Ga₂SSe, nanosheet
functional: hybrid DFT (HSE06)
E_vac − E_CBM: 3.39 eV